Relaxed structures from a DFT study of the gas-phase protolysis TaCp(CO)4 + HI → TaI(CO)4 + CpH

They can include metastable forms and fragments. Learned potentials proposed many of the starting structures.

A free molecule (4 C, 1 I, 4 O and 1 Ta atoms, singlet), relaxed in ωB97X-D3(BJ):
10
pbc="F F F"
Ta -0.254 0.779 0.422
C 1.084 -0.595 1.204
O 1.828 -1.333 1.669
C -0.944 0.17 -1.432
O -1.349 -0.132 -2.461
C 1.359 0.615 -0.866
O 2.259 0.563 -1.574
C -1.219 -1.041 0.638
O -1.779 -2.031 0.781
I -0.985 3.004 1.619

The products' complex (9 C, 6 H, 1 I, 4 O and 1 Ta atoms, singlet), relaxed in ωB97X-D3(BJ):
21
pbc="F F F"
Ta -0.388 -0.18 -0.701
C -0.176 -0.585 1.54
H -0.545 -1.49 2.02
C 1.163 -0.313 1.082
H 1.964 -1.048 1.193
C 1.415 1.178 1.235
H 1.709 1.456 2.269
C -0.006 1.628 0.925
H -0.298 2.656 0.707
C -0.893 0.67 1.431
H -1.944 0.83 1.671
C 1.305 0.78 -1.602
O 2.199 1.288 -2.088
C -0.653 -1.092 -2.717
O -0.792 -1.574 -3.732
C 0.446 -2.124 -0.647
O 0.923 -3.162 -0.57
C -2.377 -0.912 -0.293
O -3.425 -1.299 -0.078
I -1.806 1.711 -2.203
H 2.18 1.581 0.559
